Computed values

We ran HSE on the neutral Ga self-interstitial in Zr4AuGa [P4/mcc] (24-atom supercell, referenced to the pure elements) (remark: doubtful: it includes the strain energy of another functional's geometry) and found that its defect formation enthalpy ΔHf is 1.18 eV. We ran r²SCAN on the Pb2SnSe3 (010) surface [Cmmm] (9.1 Å thick) and found that its CBM depth below vacuum is 3.74 eV. We ran r²SCAN on EuCdSn [P63mc] and found that its magnetic moment per atom is 2.34 Bohr magnetons per atom. When neutral antisite Ga on the P sublattice (site 3 of 3) in ordered In0.6Ga0.4P [C2] (30-atom supercell, referenced to the pure elements) is calculated with DFT-LDA (remark: doubtful: it includes the strain energy of another functional's geometry), the defect formation enthalpy ΔHf is 2.22 eV. When the Co2Pt2Cu (110) surface [Imm2] (4.3 Å thick) is calculated with EAM (force field), the surface energy per unit area is 2.27 J m-2. When the (010) surface of La2AlSi [Pmc21] (18.2 Å film) is calculated with HISS+SOC (remark: doubtful: it includes the strain energy of another functional's geometry), the surface energy per unit area is 1.19 J m-2. We ran OFR2 on neutral antisite Sc on the Ba sublattice (site 2 of 2) in Ba3ScFe2O9 [P-3m1] (30-atom supercell, referenced to the pure elements) (remark: doubtful: it includes the strain energy of another functional's geometry) and found that its defect formation enthalpy ΔHf is -1.07 eV. We ran r²SCAN on FeB [Cmcm] and found that its magnetic moment per atom is 0.96 Bohr magnetons per atom. Measurements on FeB (FeB type, Pnma) find a saturation moment per atom of 0.56 μB (bulk magnetic measurements). When the Mn2PtNi9 (0001) surface [P-3m1] (6.1 Å thick) is calculated with r²SCAN, the E_vac − EF is 4.85 eV. We ran r²SCAN on neutral antisite Hf on the W sublattice in HfTa2WSi2 [Fmm2] (36-atom supercell) and found that its DOS near EF (about ±0.4 eV) is 0.547 states/eV per atom. We ran GGA-PBEsol on a neutral Xe interstitial in CaLa3Se4 [Pm-3m] (32-atom cell) and found that its DOS near EF (about ±0.4 eV) is 0.490 states/eV per atom. When the (110) surface of Ti3Se4 [C2/m] (10.0 Å film) is calculated with PET-OMat-S (machine-learned potential), the surface energy per unit area is 0.65 J m-2.